When Nb$_{5}$Rh$_{6}$Sb$_{6}$ (space group No. 8) is calculated with r2SCAN, the density is 8.64 g/cm³, the energy above competing phases is 20 meV/atom, the cohesive energy is 5.32 eV/atom and the states at Fermi level is 0.45 per eV per atom. We ran r2SCAN+D4 on YSc$_{3}$Hf$_{5}$Ge$_{8}$Se$_{24}$ (space group No. 8) and found that its density is 5.78 g/cm³ and its states at Fermi level is 0.153 per eV per atom.